Calculations on BeLa$_{3}$N$_{3}$ in P4/mmm with r2SCAN yield a formation enthalpy of -1.3 eV/atom.
Calculations on Mo$_{3}$InCuI$_{8}$ in P$\bar{1}$ with r2SCAN+rVV10 yield a formation enthalpy of -0.4 eV/atom.